DFT results

At the optB88-vdW level, CuGe4Se3Te2 in No. 107 (under 4 GPa) shows a DOS within ~0.2 eV of E_F of 0.427 states/eV per atom.

According to DFT (PBEsol), Ru7Rh in P-6m2 has a DOS within ~0.2 eV of E_F of 0.807 states/eV per atom.

According to TM, N2SSbZr4 in No. 187 has a DOS within ~0.2 eV of E_F of 0.398 states/eV per atom.

According to vdW-DF-cx, Co4Ni in No. 71 (under biaxial strain of +2% in the (100) plane, other dimensions fixed) has a DOS within ~0.2 eV of E_F of 1.145 states/eV per atom, a spin polarization near the Fermi level of -72.84 % and a largest local magnetic moment (spin contribution) of 1.623 Bohr magnetons.

According to WC, Au3Pd4Ta2 in No. 12 has a DOS within ~0.2 eV of E_F of 0.324 states/eV per atom.

According to hybrid DFT (HSE06), AuBa2CuP2 in No. 187 (under 6 GPa) has a DOS within ~0.2 eV of E_F of 0.086 states/eV per atom.

According to DFT-LDA, AuCdGe4Sb4 in No. 3 (under 3 GPa) has a DOS within ~0.2 eV of E_F of 0.417 states/eV per atom.

According to DFT-LDA, 1T-NbS2 in P-3m1 (-1.5% uniaxial strain along [0001], other dimensions held) has a DOS within ~0.2 eV of E_F of 0.615 states/eV per atom and an average Fermi velocity of 4.415 10⁵ m/s.

At the LAK level, Al3CuNiPt in No. 25 (under 2.5 GPa) shows a DOS within ~0.2 eV of E_F of 0.406 states/eV per atom.

According to rev-vdW-DF2, Cl6MnRu in No. 12 has a DOS within ~0.2 eV of E_F of 0.679 states/eV per atom, a spin polarization near the Fermi level of -22.83 % and a largest local magnetic moment (spin contribution) of 3.823 Bohr magnetons.

At the DFT (r2SCAN) level, Al5IrNi3Ru in No. 8 shows a DOS within ~0.2 eV of E_F of 0.482 states/eV per atom.

At the DFT (r2SCAN) level, Rh4YZnZr2 in No. 166 shows a DOS within ~0.2 eV of E_F of 0.653 states/eV per atom.

According to hybrid DFT (HSE06), C2CdSiTi4 in No. 187 has a DOS within ~0.2 eV of E_F of 0.297 states/eV per atom, a Voigt–Reuss–Hill shear modulus of 106.4 GPa, a Hill-averaged Young's modulus of 258.1 GPa, a single-crystal elastic constant C11 of 324.9 GPa, a single-crystal elastic constant C12 of 77.50 GPa and a single-crystal elastic constant C13 of 65.31 GPa.

According to LAK, MgScRhPt in F-43m has a DOS within ~0.2 eV of E_F of 0.454 states/eV per atom and an average Fermi velocity of 4.097 10⁵ m/s.

At the DFT (PBEsol) level, Fe4Ga2Ni in No. 166 (-1.5% biaxial strain parallel to (0001)) shows a DOS within ~0.2 eV of E_F of 0.423 states/eV per atom, a spin polarization near the Fermi level of 18.22 %, a largest local magnetic moment (spin contribution) of 2.174 Bohr magnetons and an average in-plane stress (σ_xx + σ_yy)/2 (tensile > 0) of -7.059 GPa.

At the WC level, CoRuTa in No. 194 shows a DOS within ~0.2 eV of E_F of 0.674 states/eV per atom.